Computed values

crystal	case	functional	remark	pre-reaction adsorption energy (negative = favorable) [eV]	reaction energy E_rxn of product formation at the best site located, referenced to infinitely separated reactants [eV]
amorphous SiO2 surface with a coverage of 4.1 OH/nm²	etch step (*O)2SiF2 + H(g) → (*O)SiHF2 + *O• (H• breaking the Si-O back bond, from the Si side; once the site has reacted with 1 HF), Si–F = 1.57/1.58 Å and Si–O = 1.60/1.61 Å for one Si of the site before scission of its 1.61 Å bond, 1.45 nm² supercell	r2SCAN+rVV10	not checked against measurements; one patch of a glass that a learned potential made; one site of one small amorphous model; the surface is metastable, as it has a lower form	-0.11	1.57